Computed values

Bi4SnSr4 (P-43n) by r²SCAN+rVV10 → volume 38.1 Å³/atom
Sc3O4 (Cmcm) by DFT-PBEsol → formation energy -3.45 eV/atom
Co4Mn5VTi2Ge4 (P-42m) by DFT-r2SCAN → shear modulus 110 GPa, Young's modulus 271 GPa
Ta3YLa2O12 (C2/c) by DFT-r2SCAN → shear modulus 63 GPa, Young's modulus 164 GPa
TaTiZn2CaN5 (Cc) by DFT-HSE06 → volume 13.5 Å³/atom
monoclinic MoRb2O4, (001) surface, different surface termination by DFT-r2SCAN → surface energy 0.31 J/m2
Ga3GeSbAs2 (Imm2), (010) surface by r²SCAN+rVV10 → surface energy 0.77 J/m2
zinc-blende BeS, temperature: 300, grain: 20 by DFT-HSE06 → lattice thermal conductivity in its best direction at 300 K by the Boltzmann equation in HSE06 168.75 W/(m K), mean lattice thermal conductivity with one isotope of each element at 300 K by the Boltzmann equation in HSE06 183.65 W/(m K), share of the heat-carrying phonons' scattering that is by four-phonon collisions at 300 K by the Boltzmann equation in HSE06 5.4 %, free path beyond which half of the heat is carried at 300 K by the Boltzmann equation in HSE06 215.1 nm, lattice thermal conductivity along a at 300 K by the Boltzmann equation in HSE06 168.75 W/(m K), lattice thermal conductivity along b at 300 K by the Boltzmann equation in HSE06 168.75 W/(m K)
TaBaO2N (Pmc2_1) by r²SCANh, of the electrons alone, at long wavelengths → birefringence 0.207, refractive index 2.344
BeZnS2 (I-42d) by r²SCAN+rVV10 → bulk modulus 90 GPa
Be3Pd2Zr (P6/mmm), (21-31) surface by r²SCAN+rVV10 → surface energy 2.30 J/m2
beta-InSe, temperature: 300 by r²SCAN+rVV10 → lattice thermal conductivity along c at 300 K by the Boltzmann equation in r2SCAN 1.66 W/(m K); vs measured: InSe (γ, R3m): thermal conductivity = 0.76 W/(m K) (along c)
LuGaB2O6 (R-3), (10-14) surface by DFT-r2SCAN → ionization energy 7.04 eV
Pt2La2O7 (Fd-3m) by DFT-r2SCAN → density 8.85 g/cm³, energy above competing phases 1 meV/atom, cohesive energy 5.68 eV/atom
Cd2SbAs (P2_12_12_1), temperature: 600, bands: hse06, carriers: electrons, doping: 19 by r²SCAN's bands fitted to HSE06's (with spin-orbit coupling) → band gap of the bands used, in HSE06 with spin-orbit coupling 0.35 eV
Ga2MoTa8Ge (Cccm), (100) surface by DFT-r2SCAN → surface energy 2.28 J/m2
W3MoSe8 (P-6m2) by HSE06 with spin-orbit coupling where it matters, averaged at 300 K, over all directions → mean hole mass in HSE06 0.70 mₑ
Cs5SnBi2P (P21/c) by r²SCAN+rVV10 → lattice thermal conductivity along a at 300 K by the Boltzmann equation in r2SCAN 0.34 W/(m K), lattice thermal conductivity along b at 300 K by the Boltzmann equation in r2SCAN 0.28 W/(m K), lattice thermal conductivity along c at 300 K by the Boltzmann equation in r2SCAN 0.34 W/(m K), free path beyond which half of the heat is carried at 300 K by the Boltzmann equation in r2SCAN 16.0 nm, mean lattice thermal conductivity with one isotope of each element at 300 K by the Boltzmann equation in r2SCAN 0.32 W/(m K), share of the heat-carrying phonons' scattering that is by four-phonon collisions at 300 K by the Boltzmann equation in r2SCAN 9.0 %
Cu2BaO4 (Fmmm) by r²SCAN+U, from the elastic constants → longitudinal sound speed of a polycrystal 4.51 km/s, shear sound speed of a polycrystal 2.24 km/s, Debye temperature from the elastic constants 266 K
CrCs2O4 (Pnma), temperature: 300 by Boltzmann equation in PET-MAD, on a structure that the potential relaxed and DFT didn't → mean width of the phonons, as a share of their frequency, at 300 K by the Boltzmann equation in a learned potential 13.40 %
CrB-type ScSi, spin-orbit: if heavy by DFT-r2SCAN → phonon-limited resistivity at 300 K along the best direction in r2SCAN, with any correction for spin-orbit coupling 8.71 μΩ cm, ratio of the highest to the lowest resistivity by direction in r2SCAN, with any correction for spin-orbit coupling 5.42, phonon-limited resistivity at 77 K by Ziman's formula in r2SCAN, with any correction for spin-orbit coupling 1.43 μΩ cm, rise of the phonon-limited resistivity with temperature at 300 K in r2SCAN, with any correction for spin-orbit coupling 0.411 % per K, Drude lifetime of the electrons at 300 K in r2SCAN, with any correction for spin-orbit coupling 17.2 fs, plasma energy in r2SCAN 4.01 eV
forsterite (Mg2SiO4) (Pnma) by DD-r²SCANH → calculated band gap 9.03 eV; vs measured: band gap = 8.7 eV (forsterite, 300 K, normal-incidence specular reflectance)
PtCoLaCaO6 (Pc) by DFT-r2SCAN → net magnetic moment 0.00 μB/atom
Fe5O8 (R-3m), double counting: following, bands: pbesol, kelvin: 600 by PBEsol+DMFT at 600 K → resistivity's change with a tenth of the assumed scattering rate 21 %, paramagnet's power factor at 600 K by DMFT 0.9 μW/(cm K²), paramagnet's electronic thermal conductivity at 600 K by DMFT 0.9 W/(m K)
SnGe5O12 (P-31m), bands: hse06, direction: fastest, kelvin: 300, field: 300, length: 50 by ensemble Monte Carlo (on r²SCAN's valleys corrected by HSE06) → mean velocity of electrons over their first 50 nm at 300 kV/cm 2.45 10⁷ cm/s, electron mobility along the field by Monte Carlo 460 cm²/(V s)
Zn3BeSe4 (P-43m) by B3LYP → volume 22.4 Å³/atom
SF7B (P2_13) by DFT-HSE06 → calculated least direct gap 8.08 eV
MoMg2B6 (P6/mmm) by DFT-r2SCAN → formation energy -0.32 eV/atom
Cd2SnP2Se (I-4m2) by DFT-r2SCAN → volume 26.6 Å³/atom
H6O2TeCl6 (R-3) by DFT-r2SCAN → calculated band gap 3.13 eV
cristobalite-type BPO4 (I-4), temperature: 300 by Boltzmann equation in r²SCAN+rVV10 → mean lattice thermal conductivity in r2SCAN with dispersion forces at 300 K 57.9 W/(m K), lattice thermal conductivity in its worst direction at 300 K by the Boltzmann equation in r2SCAN 53.42 W/(m K), ratio of the best direction's lattice thermal conductivity to the worst's at 300 K by the Boltzmann equation in r2SCAN 1.13, mean width of the phonons, as a share of their frequency, at 300 K by the Boltzmann equation in r2SCAN 0.59 %, share of the lattice thermal conductivity that is tunnelling between modes at 300 K by the Boltzmann equation in r2SCAN 0.28 %
MoYB4 (Pbam) by DFT-HSE06 → lattice thermal conductivity along a at 300 K by the Boltzmann equation in HSE06 48.73 W/(m K), lattice thermal conductivity along b at 300 K by the Boltzmann equation in HSE06 44.70 W/(m K), lattice thermal conductivity along c at 300 K by the Boltzmann equation in HSE06 54.41 W/(m K), free path beyond which half of the heat is carried at 300 K by the Boltzmann equation in HSE06 227.4 nm, mean lattice thermal conductivity with one isotope of each element at 300 K by the Boltzmann equation in HSE06 53.46 W/(m K), share of the heat-carrying phonons' scattering that is by four-phonon collisions at 300 K by the Boltzmann equation in HSE06 1.7 %